{"formula": "cubic Ir3Cr", "sg": "Pm-3m, No. 221", "case": "strained +2.25% in shear between [110] and [001]", "xc": "DFT-r2SCAN", "net spin moment [μB/atom]": 0.3}
{"formula": "triclinic AlPS2Se2", "sg": "P1, No. 1", "xc": "GW (G₀W₀@r2SCAN)", "calculated bandgap [eV]": 3.0}